Calculated properties

When Ga2Ca2Ba in I4/mmm is calculated with r²SCAN, the volume-normalized absorption cross section of a small nanosphere in water (400–700 nm) is 27 μm²/μm³ and the volume-normalized absorption cross section of a small nanosphere in water (700–1350 nm) is 8.3 μm²/μm³.
We ran r²SCAN on Sn3Pd4Si in Pm and found that its 3p orbital population per Si atom (occupied states) is 2.6 and its Si 3p-band center vs. E_F (occupied states) is -3.95 eV.
We ran r²SCAN on Rh4YP2 in P4_2/mnm and found that its Rh–P nearest-neighbor distance is 2.40 Å and its Y–P nearest-neighbor distance is 2.87 Å.
When Bi3RhSr3 in C2/m is calculated with r2SCAN+rVV10, the cell volume per atom is 31.9 Å³ per atom.